We ran r2SCAN meta-GGA on lanthanum bismuth oxide (LaBiO<sub>3</sub>) (space group No. 62) and found that its mean atoms-in-molecules (AIM) charge on La is 2.17 e, its mean atoms-in-molecules (AIM) charge on Bi is 1.78 e and its mean atoms-in-molecules (AIM) charge on O is -1.32 e. When intermetallic Cr<sub>3</sub>Rh<sub>2</sub>Ir<sub>3</sub> (space group No. 71) is calculated with r2SCAN meta-GGA, the 3d-projected electron count per Cr site in the occupied bands is 4.9, the occupied Cr 3d band center relative to the Fermi level is -2.17 eV, the 4d-projected electron count per Rh site in the occupied bands is 8.2, the occupied Rh 4d band center relative to the Fermi level is -3.13 eV, the 5d-projected electron count per Ir site in the occupied bands is 7.9 and the occupied Ir 5d band center relative to the Fermi level is -3.38 eV. When TaNb4Zn (space group P4/mmm) is calculated with r2SCAN meta-GGA, the PDOS(E<sub>F</sub>) of tantalum 5d orbitals per eV per atom of Ta is 0.72, the PDOS(E<sub>F</sub>) of niobium 4d orbitals per eV per atom of Nb is 0.98 and the PDOS(E<sub>F</sub>) of zinc 3d orbitals per eV per atom of Zn is 0.028. We ran r2SCAN meta-GGA on yttrium nickel telluride (YNi<sub>2</sub>Te<sub>3</sub>) (space group No. 11) and found that its 4d-projected electron count per Y site in the occupied bands is 2.1, its 3d-projected electron count per Ni site in the occupied bands is 8.9, its occupied Ni 3d band center relative to the Fermi level is -1.79 eV, its 5s-projected electron count per Te site in the occupied bands is 1.8, its occupied Te 5s band center relative to the Fermi level is -11.57 eV and its 5p-projected electron count per Te site in the occupied bands is 4.4.